crystal & symmetry & method & remark & result \\
\hline
GaCrAsO$_6$ & P4$_2$nm & r²SCAN+U & - & other spins edge below the valence band top 0.24 eV; other spins edge above the conduction band bottom 1.90 eV \\
ZrRu$_5$Ga$_4$ & P4/mmm & r2SCAN & - & elastic constant (C11) 338 GPa; elastic constant (C12) 143 GPa; elastic constant (C13) 153 GPa; elastic constant (C33) 353 GPa; elastic constant (C44) 92.1 GPa; elastic constant (C66) 105 GPa \\
LaIrSn$_3$ & I4mm & r2SCAN & - & states at Fermi level with spin-orbit coupling 0.30 per eV per atom \\
Sb$_{10}$S$_3$ & R-3m & r²SCAN+rVV10 & metallic, and in good metals electrons carry most of the heat & bulk over shear modulus 1.60; longitudinal sound speed 3.46 km/s; transverse sound speed 2.02 km/s; mean sound speed 2.24 km/s; Debye temperature 219 K; minimum lattice thermal conductivity 0.45 W/(m K) \\
K$_{17}$Fe$_5$O$_{16}$ & Cm & r²SCAN+U & - & bulk over shear modulus 2.11; longitudinal sound speed 5.16 km/s; transverse sound speed 2.78 km/s; mean sound speed 3.10 km/s; Debye temperature 350 K; minimum lattice thermal conductivity 0.85 W/(m K) \\
Sr3ZnSi2 & P21/c & r2SCAN & - & mean electron effective mass 2.00 m_e \\
PdPtAu$_6$ & P4/mmm & r2SCAN & - & reflectance (450 nm) 54 %; reflectance (550 nm) 52 %; reflectance (633 nm) 60 %; reflectance (650 nm) 62 % \\
InTaO4 & C2/m & r²SCAN shifted to the HSE06 gap & - & onset of direct absorption at 1 per μm 5.87 eV; calculated onset above band gap 0.68 eV; onset of direct absorption at 10 per μm 6.11 eV; direct absorption at 589 nm 0.00 per μm; efficiency of an ideal solar cell 0.5 μm thick by direct absorption 0.0 % \\
Ce4Fe3B6 & R-3m & r2SCAN & - & largest spin moment within a sphere 3.13 μB \\
CsRbThCl6 & P-31c & r²SCAN+rVV10 & - & nearest neighbours (Th–Cl) 2.69 Å; nearest neighbours (Rb–Cl) 3.29 Å; nearest neighbours (Cs–Cl) 3.42 Å \\
Ca$_2$PdCu$_3$Sn$_4$ & P-4m2 & r2SCAN & - & states at Fermi level with spin-orbit coupling 0.42 per eV per atom \\
KYGeCl$_6$ & P-31c & r²SCAN+rVV10 shifted to the HSE06 gap & - & refractive index at 589 nm (across c) 1.88; refractive index at 589 nm (along c) 1.82 \\